Simulation summary

We ran r2SCAN on HSE06 geometries on Al on Si's site in alpha-quartz SiO2 in P3221 (charge 0, spin 1/2, about C1 symmetry, nucleus: O with 1 Si at 1.59 Å and 1 Al at 1.69 Å, 2.76 Å from the atom with the most spin) (remark: HSE06, which gave the structure, may spread the hole too far; in a test radical the isotropic part was over 25% off the all-electron value) and found that its isotropic ¹⁷O hyperfine coupling a is -7.87 MHz and its axial ¹⁷O hyperfine coupling b (A∥ = a + 2b) is -13.7 MHz.